Compound & Symmetry & System & Method & net magnetization [μB per atom] \\
\hline
HfMn$_2$S$_8$Zr$_2$ & C2/m & - & HSE06 & 0.77 \\
neptunium diantimonide (NpSb$_2$) & Cmce & (110) facet, 8.6 Å slab & PBEsol & 1.35 \\